Simulation summary

## aminated monoclinic HfO2(001), with 3.8 bridging NH2 and 3.8 bridging OH per nm², surface Hf atom (bonded to 6 O; 1.7 Å below the adsorbate-free surface's top heavy atom) beside reacted Hf(NMe2)4 (turned into C8H25HfN4 (with H from the slab, on N and O)), coverage 0.95 per nm²
r²SCAN on r²SCAN+rVV10 geometries results
remark: the surface is metastable, as it has a lower form; other products may be lower
Hf Bader charge (ground state): 2.58 e
QTAIM charge of Hf in the presence of the core hole, including the hole's charge: 2.72 e